| compound | space group | case | theory | r²SCAN adsorption energy of F [eV] |
|---|---|---|---|---|
| Hf3ZrTc2 | P4/mmm | (001) surface | DFT (r2SCAN) | -2.644 |